Computed values

ion-pair production in the gas phase (e + PH2(SiH3) → SiH3⁺ + PH2⁻ + e) by PBE0-D3(BJ)//ωB97X-D3(BJ) (remark: not checked against measurements) -> thermochemical threshold energy at 0 K 10.03 eV
gas-phase dissociative ionization e⁻ + C6F14 → n-C3F7⁺ + n-C3F7 + 2 e⁻, parent molecule: perfluorohexane by ωB97M-V//ωB97X-D3(BJ) -> thermochemical threshold energy at 0 K 12.69 eV
gas-phase dissociative electron attachment e⁻ + Re(O)Me → ReO⁻ + CH3 by ωB97M-V//ωB97X-D3(BJ) (remark: not checked against measurements) -> thermochemical threshold energy at 0 K 1.71 eV
gas-phase dissociative ionization e⁻ + Ti(NH2)(NMe2)2 → Ti(NMe2)2⁺ + NH2 + 2 e⁻ by PBE0-D3(BJ)//ωB97X-D3(BJ) (remark: not checked against measurements) -> thermochemical threshold energy at 0 K 9.71 eV
gas-phase dissociative electron attachment e⁻ + Mg(vinyl)2 → Mg(vinyl) + C2H3⁻ by PBE0-D3(BJ)//ωB97X-D3(BJ) (remark: not checked against measurements) -> thermochemical threshold energy at 0 K 2.36 eV
the gas-phase dissociative electron attachment e⁻ + CS2 → CS + S⁻ by r2SCAN-D4//ωB97X-D3(BJ) (remark: not checked against measurements) -> thermochemical threshold energy at 0 K 2.95 eV
the gas-phase dissociative ionization e⁻ + CClI3 → CClI2 + I⁺ + 2 e⁻ by r2SCAN-D4//ωB97X-D3(BJ) -> thermochemical threshold energy at 0 K 11.74 eV
reaction HfCl2(NH3)(g) + e⁻ → HfCl(NH3)⁺(g) + Cl⁻(g) + e⁻ by r2SCAN-D4//ωB97X-D3(BJ) (remark: not checked against measurements) -> thermochemical threshold energy at 0 K 7.33 eV
reaction InCl2(NC4H8)(g) + e⁻ → InCl2(g) + NC4H8⁻(g), ligand: pyrrolidino by PBE0-D3(BJ)//ωB97X-D3(BJ) (remark: not checked against measurements) -> thermochemical threshold energy at 0 K 1.73 eV
gas-phase Co(CO)⁺ production via e⁻ + Co(CO)2 → Co(CO)⁺ + CO + 2e⁻ by B2GP-PLYP-D3(BJ)//ωB97X-D3(BJ) (remark: not checked against measurements; spin-contaminated) -> thermochemical threshold energy at 0 K 9.48 eV
gas-phase dissociative electron attachment e⁻ + GeMe3(OH) → GeMe3⁻ + OH by CCSD(T)//ωB97X-D3(BJ) (remark: not checked against measurements) -> thermochemical threshold energy at 0 K 3.38 eV
CoO + I⁺ + 2e⁻ channel in the electron ionization of gas-phase CoOI by PBE0-D3(BJ)//ωB97X-D3(BJ) (remark: not checked against measurements; includes a large, rough spin-orbit shift) -> thermochemical threshold energy at 0 K 13.29 eV
the gas-phase dissociative electron attachment e⁻ + (CF3)2CHOH → (CF3)2COH + H⁻, parent molecule: hexafluoroisopropanol by CCSD(T)//ωB97X-D3(BJ) (remark: not checked against measurements) -> thermochemical threshold energy at 0 K 3.41 eV
inelastic electron–GeH2I collision yielding the anion I⁻ and a GeH2⁺ cation made of loosely bound fragments in the gas phase by r2SCAN-D4//ωB97X-D3(BJ) (remark: not checked against measurements) -> thermochemical threshold energy at 0 K 7.99 eV
gas-phase electron-impact dissociative ionization e + GaOCl → GaCl⁺ + O + 2e by ωB97M-V//ωB97X-D3(BJ) (remark: not checked against measurements) -> thermochemical threshold energy at 0 K 12.81 eV
gas-phase dissociative electron attachment e⁻ + HfCpH3 → HfH3 + Cp⁻ by ωB97M-V//ωB97X-D3(BJ) (remark: not checked against measurements) -> thermochemical threshold energy at 0 K 3.21 eV
gas-phase dissociative electron attachment e⁻ + Hf(NMe2)3(OMe) → Hf(NMe2)2(OMe)⁻ + NMe2 by ωB97M-V//ωB97X-D3(BJ) (remark: not checked against measurements) -> thermochemical threshold energy at 0 K 3.90 eV
dissociative ionization of gaseous Fe(CO)4(OH2) by electron impact to give Fe(CO)3(OH2) + CO⁺ + 2 e⁻ by ωB97M-V//ωB97X-D3(BJ) (remark: not checked against measurements; the double hybrid and the other functionals disagree) -> thermochemical threshold energy at 0 K 15.07 eV
gas-phase dissociative ionization e⁻ + iPr-amd → (CH3)2CHNC(CH3)NC(CH3)2⁺ + H + 2 e⁻, parent molecule: the neutral radical of the N,N'-diisopropylacetamidinato ligand by B2GP-PLYP-D3(BJ)//ωB97X-D3(BJ) (remark: not checked against measurements) -> thermochemical threshold energy at 0 K 9.00 eV
the gas-phase dissociative electron attachment e⁻ + VI3 → VI2 + I⁻ by PBE0-D3(BJ)//ωB97X-D3(BJ) (remark: not checked against measurements) -> thermochemical threshold energy at 0 K -0.86 eV
TiCl3(CO) + Cl⁺ + 2e⁻ channel in the electron ionization of gas-phase TiCl4(CO) by PBE0-D3(BJ)//ωB97X-D3(BJ) (remark: not checked against measurements) -> thermochemical threshold energy at 0 K 16.22 eV
the gas-phase dissociative electron attachment e⁻ + Ru(CO)(NH3) → Ru(NH3)⁻ (as loosely held pieces) + CO by CCSD(T)//ωB97X-D3(BJ) (remark: not checked against measurements) -> thermochemical threshold energy at 0 K 1.96 eV
ion-pair production in the gas phase (e + PtBr2(CO)2 → CO⁺ + PtBr2(CO)⁻ + e) by ωB97M-V//ωB97X-D3(BJ) (remark: not checked against measurements) -> thermochemical threshold energy at 0 K 12.65 eV
gas-phase dissociative electron attachment e⁻ + PH(NHMe)2 → PH(NHMe)⁻ + NHMe by CCSD(T)//ωB97X-D3(BJ) (remark: not checked against measurements) -> thermochemical threshold energy at 0 K 2.46 eV